Computed values

formula  system  functional  remark  result
adsorbed MoOBr<sub>2</sub> on the Mo–Si-terminated t-MoSi<sub>2</sub>(110) surface (t = tetragonal)  -  rev-vdW-DF2  -  change in zero-point vibrational energy (ZPVE) upon adsorption 0.04 eV; q<sub>Bader</sub>(ads) -1.84 e; adsorption-induced work function change at a coverage of one adsorbate per 1.25 nm² 0.38 eV; ω<sub>max</sub> of the adsorbate (harmonic) 518 1/cm
SiH<sub>3</sub>I on δ-Ni<sub>2</sub>Si(100), Ni-terminated, in the b < a < c axis setting  -  rev-vdW-DF2  -  change in zero-point vibrational energy (ZPVE) upon adsorption -0.04 eV; q<sub>Bader</sub>(ads) 0.03 e; adsorption-induced work function change at a coverage of one adsorbate per 1.05 nm² -0.35 eV; ω<sub>max</sub> of the adsorbate (harmonic) 2147 1/cm
CH<sub>3</sub>CH<sub>2</sub>CH<sub>2</sub>CH<sub>3</sub>/C49-TiSi<sub>2</sub>(021) (Si-terminated, a < c < b)  -  rev-vdW-DF2  -  change in zero-point vibrational energy (ZPVE) upon adsorption 0.01 eV; q<sub>Bader</sub>(ads) -0.06 e; adsorption-induced work function change at a coverage of one adsorbate per 1.36 nm² -0.07 eV; ω<sub>max</sub> of the adsorbate (harmonic) 2995 1/cm
CH3CH(CH3)CHC(CH3)CH3 adsorbed on Ru(0001)  -  rev-vdW-DF2  -  change in zero-point vibrational energy (ZPVE) upon adsorption -0.06 eV; q<sub>Bader</sub>(ads) -0.20 e; adsorption-induced work function change at a coverage of one adsorbate per 1.02 nm² -1.22 eV; ω<sub>max</sub> of the adsorbate (harmonic) 3040 1/cm
adsorbed Al(CH<sub>3</sub>)F<sub>2</sub> on Al-terminated Al<sub>3</sub>Ta(110)  -  rev-vdW-DF2  -  change in zero-point vibrational energy (ZPVE) upon adsorption 0 eV; q<sub>Bader</sub>(ads) -0.82 e; adsorption-induced work function change at a coverage of one adsorbate per 1.4 nm² 0.20 eV; ω<sub>max</sub> of the adsorbate (harmonic) 2994 1/cm
dmbd adsorbed on Al-terminated RuAl(100)  dmbd: 2,3-dimethylbutadiene  rev-vdW-DF2  -  change in zero-point vibrational energy (ZPVE) upon adsorption -0.02 eV; q<sub>Bader</sub>(ads) -1.54 e; adsorption-induced work function change at a coverage of one adsorbate per 1.07 nm² 0.10 eV; ω<sub>max</sub> of the adsorbate (harmonic) 2998 1/cm
BH<sub>3</sub> adsorbate on Mo(111)  -  rev-vdW-DF2  -  change in zero-point vibrational energy (ZPVE) upon adsorption 0.04 eV; q<sub>Bader</sub>(ads) -0.83 e; adsorption-induced work function change at a coverage of one adsorbate per 1.2 nm² 0.04 eV; ω<sub>max</sub> of the adsorbate (harmonic) 1781 1/cm
SiFI3 adsorbed on Si-terminated PtSi(011) (axes b < a < c)  -  rev-vdW-DF2  a pose with a barely broken bond is lower; some starts fell apart, so it may be short-lived  change in zero-point vibrational energy (ZPVE) upon adsorption 0.01 eV; q<sub>Bader</sub>(ads) 0.02 e; adsorption-induced work function change at a coverage of one adsorbate per 1.58 nm² 0.03 eV; ω<sub>max</sub> of the adsorbate (harmonic) 855 1/cm
Al(CH3CH(CH2)CH3)I2 adsorbed on Al-terminated Al3Ti(110)  -  rev-vdW-DF2  an adsorbate has partly split; some starts fell apart, so it may be short-lived  change in zero-point vibrational energy (ZPVE) upon adsorption -0.01 eV; q<sub>Bader</sub>(ads) -1.06 e; adsorption-induced work function change at a coverage of one adsorbate per 1.4 nm² 0.28 eV; ω<sub>max</sub> of the adsorbate (harmonic) 2988 1/cm
HF adsorbed on the Al/Rh-terminated RhAl(110) surface  -  rev-vdW-DF2  -  change in zero-point vibrational energy (ZPVE) upon adsorption 0.02 eV; q<sub>Bader</sub>(ads) -0.11 e; adsorption-induced work function change at a coverage of one adsorbate per 1.01 nm² 0.62 eV; ω<sub>max</sub> of the adsorbate (harmonic) 3462 1/cm
C<sub>6</sub>H<sub>6</sub> adsorbate on Ir(111)  -  rev-vdW-DF2  -  change in zero-point vibrational energy (ZPVE) upon adsorption 0 eV; q<sub>Bader</sub>(ads) -0.10 e; adsorption-induced work function change at a coverage of one adsorbate per 1.03 nm² -1.18 eV; ω<sub>max</sub> of the adsorbate (harmonic) 3051 1/cm
Cu(P(CH3)3)(acac) adsorbed on Al-terminated θ-CuAl2(001)  acac: acetylacetonate  rev-vdW-DF2  a bond is so stretched that an adsorbate may be little more than its pieces  change in zero-point vibrational energy (ZPVE) upon adsorption -0.01 eV; q<sub>Bader</sub>(ads) -2.99 e; adsorption-induced work function change at a coverage of one adsorbate per 1.83 nm² -0.79 eV; ω<sub>max</sub> of the adsorbate (harmonic) 3067 1/cm
HI adsorbed on the Al/Ir-terminated IrAl(110) surface  -  rev-vdW-DF2  -  change in zero-point vibrational energy (ZPVE) upon adsorption 0.03 eV; q<sub>Bader</sub>(ads) 0.17 e; adsorption-induced work function change at a coverage of one adsorbate per 1.02 nm² -0.66 eV; ω<sub>max</sub> of the adsorbate (harmonic) 2004 1/cm
Hacac adsorbed on Cu(111)  Hacac: acetylacetone (enol)  rev-vdW-DF2  -  change in zero-point vibrational energy (ZPVE) upon adsorption -0.01 eV; q<sub>Bader</sub>(ads) -0.07 e; adsorption-induced work function change at a coverage of one adsorbate per 0.9 nm² -0.98 eV; ω<sub>max</sub> of the adsorbate (harmonic) 3123 1/cm
RhCp(CO)2 adsorbed on Rh(211)  -  rev-vdW-DF2  a bond is so stretched that an adsorbate may be little more than its pieces  change in zero-point vibrational energy (ZPVE) upon adsorption -0.1 eV; q<sub>Bader</sub>(ads) -0.45 e; adsorption-induced work function change at a coverage of one adsorbate per 1.78 nm² -0.03 eV; ω<sub>max</sub> of the adsorbate (harmonic) 3109 1/cm
Ni(iPr-amd)2 adsorbed on Al/Ni-terminated NiAl(110)  iPr-amd: N,N'-diisopropylacetamidinate  rev-vdW-DF2  -  change in zero-point vibrational energy (ZPVE) upon adsorption 0 eV; q<sub>Bader</sub>(ads) -0.90 e; adsorption-induced work function change at a coverage of one adsorbate per 1.64 nm² -1.33 eV; ω<sub>max</sub> of the adsorbate (harmonic) 3050 1/cm
cyclopentadiene (C5H6) on the mixed Si/Ti termination of Ti<sub>5</sub>Si<sub>3</sub>(0001)  -  rev-vdW-DF2  the program warned about an electronic state  change in zero-point vibrational energy (ZPVE) upon adsorption -0.02 eV; q<sub>Bader</sub>(ads) -1.14 e; adsorption-induced work function change at a coverage of one adsorbate per 1.44 nm² -0.53 eV; ω<sub>max</sub> of the adsorbate (harmonic) 3121 1/cm
adsorbed CH<sub>3</sub>I on Si-terminated Mo<sub>3</sub>Si(110)  -  rev-vdW-DF2  -  change in zero-point vibrational energy (ZPVE) upon adsorption 0.02 eV; q<sub>Bader</sub>(ads) 0.05 e; adsorption-induced work function change at a coverage of one adsorbate per 1.35 nm² -0.53 eV; ω<sub>max</sub> of the adsorbate (harmonic) 3101 1/cm
AlH2I adsorbed on Al-terminated γ-TiAl(110)  -  rev-vdW-DF2  a bond is so stretched that an adsorbate may be little more than its pieces  change in zero-point vibrational energy (ZPVE) upon adsorption 0.07 eV; q<sub>Bader</sub>(ads) -1.37 e; adsorption-induced work function change at a coverage of one adsorbate per 1.37 nm² 0.31 eV; ω<sub>max</sub> of the adsorbate (harmonic) 1350 1/cm
CO adsorbed on the Co/Si-terminated CoSi<sub>2</sub>(110) surface  -  rev-vdW-DF2  -  change in zero-point vibrational energy (ZPVE) upon adsorption 0.08 eV; q<sub>Bader</sub>(ads) -0.22 e; adsorption-induced work function change at a coverage of one adsorbate per 1.21 nm² 0.16 eV; ω<sub>max</sub> of the adsorbate (harmonic) 1991 1/cm
SiH3Cl adsorbed on Co/Si-terminated CoSi(100)  -  rev-vdW-DF2  -  change in zero-point vibrational energy (ZPVE) upon adsorption 0.01 eV; q<sub>Bader</sub>(ads) -0.18 e; adsorption-induced work function change at a coverage of one adsorbate per 1.17 nm² 0.15 eV; ω<sub>max</sub> of the adsorbate (harmonic) 2125 1/cm
SiCl<sub>3</sub>I on Si-terminated TiSi(210) (b < c < a setting)  -  rev-vdW-DF2  -  change in zero-point vibrational energy (ZPVE) upon adsorption 0.01 eV; q<sub>Bader</sub>(ads) -0.12 e; adsorption-induced work function change at a coverage of one adsorbate per 0.97 nm² -0.24 eV; ω<sub>max</sub> of the adsorbate (harmonic) 572 1/cm
WOI adsorbed on the Si-terminated (112) surface of tetragonal WSi<sub>2</sub>  -  rev-vdW-DF2  -  change in zero-point vibrational energy (ZPVE) upon adsorption 0.04 eV; q<sub>Bader</sub>(ads) -0.88 e; adsorption-induced work function change at a coverage of one adsorbate per 1.24 nm² 0.24 eV; ω<sub>max</sub> of the adsorbate (harmonic) 582 1/cm
adsorbed SiHI<sub>3</sub> on Si-terminated Mo<sub>5</sub>Si<sub>3</sub>(110)  -  rev-vdW-DF2  -  change in zero-point vibrational energy (ZPVE) upon adsorption -0.01 eV; q<sub>Bader</sub>(ads) -0.02 e; adsorption-induced work function change at a coverage of one adsorbate per 1.01 nm² -0.62 eV; ω<sub>max</sub> of the adsorbate (harmonic) 2057 1/cm